PBEsol gives ZrNF in F-43m (remark: doubtful) a static dielectric constant of 35.7.

r2SCAN predicts that HfVW2Si4 in Pmm2 has a density of states within about 0.2 eV of the Fermi level of 0.509 states/eV per atom.